| compound | symmetry | method | remark | heat of formation [eV per atom] | experimental value |
|---|---|---|---|---|---|
| FeRu2Al | R-3m | AM05 | doubtful: it includes the strain energy of another functional's geometry | -0.24 | - |
| Cu2AgNi | I-4m2 | HSE06 | - | 0.18 | - |
| ICl | P2_1/c | vdW-DF-cx | doubtful: it includes the strain energy of another functional's geometry | -0.47 | formation enthalpy -33.6 kJ/mol |
| CaNiBN | P4/nmm | PBEsol | - | -0.95 | - |
| AlCuAu2 | P4/mmm | LDA | - | -0.29 | - |
| ZnAg2GeSeTe3 | Cm | OFR2 | doubtful: it includes the strain energy of another functional's geometry | -0.18 | - |
| Al3PAs2 | I-4m2 | SG4 | - | -0.40 | - |
| GeGaAsS | P3m1 | LDA | - | -0.36 | - |
| SnSrSe2 | Cm | HSE06 | - | -1.34 | - |
| Sc2AsO | R-3m | LAK | - | -2.03 | - |
| CaBiO2I | I4mm | r2SCAN | - | -2.05 | - |
| TiZrSr2O6 | C2/m | PBEsol | - | -3.34 | - |
| Ba2H2Br3Cl | Pm | N12 | - | -1.67 | - |
| CsHg2GaSe4 | I222 | PBEsol | - | -0.57 | - |
| Ta3Cu | P4/mmm | HSE06 | - | 0.11 | - |
| ZnCdRb2F6 | Fm-3m | BEEF-vdW | - | -2.63 | - |
| KAuH2 | R-3m | PBEsol | - | -0.19 | - |
| WHfB2 | Amm2 | RPA@r²SCAN | - | -0.66 | - |
| SrBaNF | R3m | MS0 | - | -1.87 | - |
| Zn2Hg2TeS3 | Cm | r2SCAN | - | -0.50 | - |
| Mg5Cu3 | Cmmm | r²SCAN+SOC | doubtful: it includes the strain energy of another functional's geometry | -0.01 | - |
| Al4Ir2Rh | R-3m | PBEsol | - | -0.87 | - |
| BiOF | P3m1 | rVV10 | - | -1.73 | - |
| Al2ZnPdSr | I4mm | SCAN | doubtful: it includes the strain energy of another functional's geometry | -0.61 | - |
| BaSrTe2 | R3m | LDA | doubtful: it includes the strain energy of another functional's geometry | -1.69 | - |
| Ag3LiI4 | I-42m | LDA | doubtful: it includes the strain energy of another functional's geometry | -0.65 | - |
| MgGe2S2Se | Immm | LAK | - | -0.51 | - |
| purple gold (Al2Au) | - | SOGGA | - | -0.41 | formation enthalpy -30.2 kcal/mol (298 K) |
| Sc2YN3 | Cmcm | PET-OMat-S (machine-learned potential) | - | -1.85 | - |
| Al2Sc3YN6 | P2/m | PBEsol | - | -1.60 | - |
| Zr2PtS3Se3 | P3m1 | rVV10 | - | -1.13 | - |
| Sn2Ge3Se2Te3 | Cm | LDA | doubtful: it includes the strain energy of another functional's geometry | -0.19 | - |